rhombohedral PbZrO3 (lead(II) zirconate) [#167] by r²SCAN -> formation enthalpy -2.75 eV per atom
rock-salt scandium monosulphide, +2.4% uniaxial strain along [110] by HSEsol -> lowest zone-center optical phonon frequency (negative if imaginary) 331.9 cm^-1
BaLaCu2Ge2 [P-3m1] by r²SCAN -> ρλ figure of merit for c-axis transport 181.2 10⁻¹⁶ Ω m²
rhombohedral Rb2KAu3Bi2 [#166] by MACE-MPA-0 (machine-learned potential) -> formation enthalpy -0.36 eV per atom
triclinic SOF2 (thionyl difluoride) [#1] by HSE06+D3(BJ) -> lowest zone-center optical phonon frequency (negative if imaginary) 47.97 cm^-1
MnPdCuGe2 [I-4m2] by r²SCAN -> electronic density of states near the Fermi level (within about 0.2 eV) 0.322 states/eV per atom, spin polarization near the Fermi level 3.82 %, maximum local spin moment 4.304 μB
Ag2ZnSnS4 [I-42m], +1% biaxial strain in the (110) plane, other dimensions held by PET-OMAD-S (machine-learned potential) -> lowest zone-center optical phonon frequency (negative if imaginary) 50.38 cm^-1
monoclinic CsKAgSb [#11], -3.6% biaxial strain in the (001) plane by vdW-DF-cx -> energy relative to the unstrained structure 6.749 meV per atom, half-trace of the in-plane stress tensor (compression negative) -0.820 GPa